When Ti2LiCl6 (space group Fdd2) is calculated with PBE, the largest atomic moment is 1.12 μB, the magnetisation is 0.18 T and the lead of parallel spins over the best other order is 42 meV per magnetic atom.
When SnBaB2Se6 (space group R-3) is calculated with HSE06, the theoretical band gap is 1.44 eV.
When CrAsO3 (space group R-3) is calculated with r2SCAN+U, the formation energy is -1.87 eV/atom.
We ran G0W0 with spin-orbit coupling on AlZn2LiS4 (space group I-4) and found that its theoretical band gap is 4.69 eV.
We ran r2SCAN on Ga3RuGd (space group Pm-3m) and found that its formation energy is -0.60 eV/atom.
We ran r2SCAN on cadmium pyrosulfate (space group P-1) and found that its formation energy is -1.41 eV/atom.
We ran PBE on Sn2Pt13Co5 (space group Cmmm) and found that its density is 16.81 g/cm³, its energy above competing phases is 59 meV/atom, its cohesive energy is 5.31 eV/atom and its states at Fermi level is 1.01 per eV per atom.
We ran r2SCAN on Re2FeO6 (space group P4_2/mnm) and found that its largest atomic moment is 3.56 μB, its magnetisation is 0.00 T, its size of the spin polarisation at Fermi level is 0.0 % and its lead of parallel spins over the best other order is -99.6 meV per magnetic atom.
When Ni5Lu13 (space group Immm) is calculated with r2SCAN, the magnetic moment is 0.07 μB/atom.
We ran r2SCAN+rVV10 on Ta9S (space group P4/nmm) and found that its formation energy is -0.21 eV/atom.
When Li3CuMo2O8 (space group R-3m) is calculated with r2SCAN, the magnetic moment is 0.00 μB/atom.
We ran r2SCAN on BePtZr (space group P-62m) and found that its magnetic moment is 0.00 μB/atom.
When IrSeI (space group F-43m) is calculated with r2SCAN+rVV10, the volume is 26.7 Å³/atom.
When OsCr3B2 (space group Cm) is calculated with r2SCAN, the volume is 10.3 Å³/atom.
We ran HSE06 on PdAg2Ba2S4 (space group C2/m) and found that its theoretical band gap is 2.47 eV.
We ran r2SCAN+U on RbAgNi2F6 (space group Fm-3m) and found that its magnetic moment is 0.00 μB/atom.
When Li2CsCl3 (space group Cmc2_1) is calculated with r2SCAN+rVV10, the density is 2.78 g/cm³, the energy above competing phases is 0 meV/atom and the cohesive energy is 3.52 eV/atom.
When GeH2Br2 (space group P21) is calculated with rev-vdW-DF2, the density is 3.52 g/cm³.
We ran r2SCAN on Zr2Fe3Al (space group P63/mmc) and found that its volume is 15.3 Å³/atom.
We ran r2SCAN+U on Ti2CuRb2F12 (space group P-1) and found that its largest atomic moment is 0.72 μB, its magnetisation is 0.00 T and its lead of parallel spins over the best other order is -110 meV per magnetic atom.
We ran r2SCAN+U+rVV10 on TiMnK2Cl6 (space group Pmc2_1) and found that its formation energy is -1.96 eV/atom.
We ran PBE on Ti2OS (space group P63/mmc) and found that its volume is 12.2 Å³/atom.
We ran r2SCAN on Heusler PbPd2Er (remark: 4f moments left out) and found that its magnetic moment is 0.00 μB/atom.
We ran r2SCAN+U on PbMnF6 (space group Fm-3m) and found that its volume is 17.8 Å³/atom.
We ran PBE on ZrSrAg2O4 (space group C2/m) and found that its volume is 17.2 Å³/atom.
When SnTl2Li2Te4 (space group Fmm2) is calculated with G0W0@HSE06, the least direct gap by G0W0 from HSE06 is 1.62 eV and the excess of the least direct gap over the band gap by G0W0 from HSE06 is 0.05 eV.
We ran r2SCANh on CaMn4O8 (space group C2/m) and found that its largest atomic moment is 3.29 μB, its magnetisation is 0.00 T and its lead of parallel spins over the best other order is -4 meV per magnetic atom.
We ran PBE on Er2YO4I (space group Cmcm) (remark: 4f moments left out) and found that its magnetic moment is 0.00 μB/atom.
We ran PBE on InCu4Tm (space group F-43m) and found that its volume is 15.6 Å³/atom.
When Rb2LiScSb2 (space group P-4m2) is calculated with r2SCAN with spin-orbit coupling, the spin splitting at the valence edge in r2SCAN is 155 meV, the spin splitting at the conduction edge in r2SCAN is 1 meV and the valley splitting of the valence edge in r2SCAN is 155 meV.
We ran r2SCAN+U+rVV10 on Co2Cs2O5 (space group R32) and found that its largest atomic moment is 2.79 μB, its magnetisation is 0.00 T and its lead of parallel spins over the best other order is -450 meV per magnetic atom.
When SbO2F (space group Pnma) is calculated with r2SCAN+rVV10, the bulk modulus is 60 GPa.